Formula & System & Method & Remark & ¹¹⁵In quadrupolar coupling constant C_Q [MHz] & Quadrupolar asymmetry parameter η$_{Q}$ \\
\hline
amorphous InGaZnO$_{4}$ cooled from the melt at 270 K/ps & In atom (bonded to 5 O; 2.87 Å from the defect) at an O vacancy (charge +2; the missing O was bonded to 1 In, 1 Ga and 1 Zn; nearest metals Ga at 1.7 Å, Zn at 2.4 Å, In at 2.9 Å, Zn at 3.1 Å and In at 3.6 Å) & r2SCAN meta-GGA & such values missed their lab check, which had only other elements; a learned potential made the glass; the structure isn't a minimum in HSE06 & 305 & 0.48 \\